DFT results

## a-InGaZnO₄ (cooling rate 3 K/ps), Zn atom (bonded to 3 O and 1 H; to 4 O without the defect; 1.93 Å from the defect) at an O vacancy holding one H (charge +1; as H on metal; the missing O was bonded to 1 Ga and 3 Zn; nearest metals Ga at 1.8 Å, Zn at 1.9 Å, Zn at 2.9 Å, Zn at 3.1 Å and Ga at 3.3 Å)
HSE06 on r2SCAN geometries results
remark: such values missed their lab check; a learned potential made the glass; includes a lasting rearrangement of the glass
quadrupole coupling C_Q of ⁶⁷Zn: 30.5 MHz